Calculated properties

At the r2SCAN+rVV10//rev-vdW-DF2 level, the formation of Ti5Si3(s) + 3 SiH3CH3(g) + 15 SiH3Cl(g) + 2 CH4(g) from 5 Ti(CH3)Cl3(g) + 7 Si3H8(g) (remark: this method missed its lab check, putting depositions too far uphill) shows an electronic reaction energy of -3.79 eV, a reaction free energy with each gas at 1 bar (200 °C) of -6.97 eV, a reaction free energy with each gas at 1 bar (300 °C) of -7.64 eV and a reaction free energy with each gas at 1 bar (400 °C) of -8.28 eV. According to r2SCAN molecular dynamics, one impact of a neutral 25 eV Ar atom on siloxane-bridged bare quartz SiO2(0001) (α phase) (incident along the normal, aimed at a point 0.1 Å from the highest Si atom, on a line that passes 1.57 Å from O at the top and 1.51 Å from O 0.1 Å below the top, slab at 0 K) (remark: not checked against measurements; one trajectory, not a mean) has a kinetic energy of the reflected Ar of 2.93 eV, a share of its energy that the reflected Ar keeps of 11.7 %, an exit angle of the reflected Ar (from the normal) of 17 degrees and a scattering angle of the reflected Ar (from its incident direction) of 163 degrees. According to DFT (r2SCAN), Bi migration by the vacancy mechanism in TiAl3 in I4/mmm (on Al's site, paired with a vacancy of Al) (remark: not checked against measurements) has a solute-vacancy binding energy (positive if they attract) of 0.52 eV. According to B3LYP-D4/C-PCM, aqueous-phase scission of the silicon–germanium bond in Si(GeH3)(OH)2-GeH3 (a molecular model for SiGe) by the HF2⁻ ion (1 extra explicit H2O, 1 M etchant, associative mechanism) (remark: this method missed its lab check; with so few waters the barrier may be far off; ωB97M-V's barriers for Ge and SiGe are far above those from measured etch rates) has a Gibbs energy rise at 25 °C (between the two points that set ωB97M-V's barrier) of 56.2 kJ/mol. According to r2SCAN on HSE06 geometries, Tc_Al in wurtzite AlN (charge +1, spin 1/2, about Cs symmetry, nucleus: Al with 4 N at 1.86 to 1.92 Å, 3.14 Å from the atom with the most spin, mean of 2 alike) (remark: the isotropic part lacks core polarization) has an isotropic ²⁷Al hyperfine coupling a of 8.88 MHz and an axial ²⁷Al hyperfine coupling b (A∥ = a + 2b) of 1.26 MHz. According to HSE06-D3(BJ)//r2SCAN+rVV10, the ligand transfer F* + BBr3 → Br* + BFBr2, which hands Br to a top Al atom (originally bonded to 5 F) on α-AlF3(01-12) at its fivefold-coordinated site (1.92 nm² supercell) (remark: not checked against measurements; the ligand ends on another atom) has a reaction energy (from the most strongly bound state found to the separated products) of 1.20 eV. At the r2SCAN on HSE06 geometries level, O on As's site next to S on As's site in zinc-blende GaAs in F-43m (charge +1, spin 1/2, about Cs symmetry, nucleus: Ga with 4 As at 2.45 Å, 4.08 Å from the atom with the most spin, mean of 2 alike) (remark: this charge is never the stable one) shows a net spin on the atom (in its Voronoi cell) of 0.024 electrons. At the HISS level, O_i in amorphous InGaZnO4 generated with a cooling rate of 270 K/ps (site where the defect resides as a peroxide in charge state 0, first O coordinated by In (2.15 Å), In (2.21 Å), Zn (2.36 Å), second O by Zn (1.99 Å), Zn (2.12 Å)) (remark: a learned potential made the glass; not checked against measurements, and a related check on crystals missed; one site in one model) shows a transition level below conduction band (0/-2) of 1.26 eV and a transition level above valence band (0/-2) of 2.16 eV. According to HSE06 on r2SCAN geometries, ZrO2 (zirconium oxide) in P2_1/c, #14 (monoclinic baddeleyite phase, a < b < c, β = 99°, sheared on the (110) plane in the [00-1] direction, other stresses relaxed to zero) (remark: on a coarse k-mesh that may miss the band edges) has a band gap (at r2SCAN's highest stress) of 5.26 eV. At the LC-ωPBE-D3(BJ)/SMD//B3LYP-D4 level, the aqueous oxidation of the Si-Si bond of SiH2(OH)-SiH2BH3⁻ (a cluster model of boron-doped silicon) by peracetic acid (3 further explicit waters, etchant at 1 mol/L, a second alternative to the lowest path found, one-step oxidation) (remark: this method missed its lab check) shows a Gibbs energy barrier at 25 °C (largest rise from the reactants or any minimum reached first) of 127.5 kJ/mol. At the r2SCAN+rVV10 level, one In atom on free-standing pristine graphene, at 6% biaxial tension (where it lands) (remark: the spin state depends on the k-mesh) shows a Hirshfeld moment of In of 0.00 μB and a net spin moment of 0.0 μB. According to RPBE//rev-vdW-DF2, Nb(CH3)3Cl2 adsorbed on the N(CH3)2-precovered Si-terminated NbSi2(10-12) surface (3.3 N(CH3)2/nm²) (supercell area of 1.53 nm²) (remark: the search may have missed a lower arrangement of the layer; a rough estimate, and no saddle; the path's top lies elsewhere) has an energy to press the molecule through the layer, relative to the gas of 3.27 eV. According to ωB97M-V/SMD//B3LYP-D4, TS1 for hydrolysis of the Si-N bond by water in the silicon nitride cluster SiF3-NHSi(OH)3, aqueous (3 further explicit waters, in pure water, associative path; at this point: Si-O forms) has a Si-N Wiberg bond order (bond to the leaving group) of 0.85, an intrinsic atomic orbital charge on the central Si of 2.07 e and an intrinsic atomic orbital charge on the leaving N of -1.24 e. According to r2SCAN+rVV10//rev-vdW-DF2, the reaction cyclo[CCCHCHCHCH]* → cyclo[CCCCHCHCH]* + H* on Rh(100) (remark: the same calculation in rev-vdW-DF2 missed its lab check) has an activation barrier from the adsorbed reactant of 1.66 eV. At the RPBE ΔSCF on r2SCAN+rVV10 geometries level, a C atom (in C7H9Ru; bonded to H, 2 C and Ru; one of 4 alike) of the adsorbed product of the step Ru(EtCp)2 → Ru(EtCp)* + EtCp* on (0001) face of ruthenium with 25% of its hcp hollows filled by oxygen in a 2×2 superstructure (adsorption density 0.99 nm⁻²) (remark: not checked against measurements; the product may have lower forms) shows a core-level C 1s binding-energy shift (relative to C bonded to H, 2 C and Ru in gaseous Ru(EtCp)2, the lower in binding energy of 2 such, after adding the adsorbate-free surface's work function) of 0.11 eV. At the DD-PBE0 on HSE06 geometries level, the (Ag_Zn–V_O) defect complex in zincite (ZnO) (charge state 0, total spin 1/2, point group approx. Cs) (remark: this charge is never the stable one) shows a net spin on all the Ag atoms of 0.19 electrons, a net spin on all the O atoms of 0.38 electrons and a net spin on all the Zn atoms of 0.43 electrons.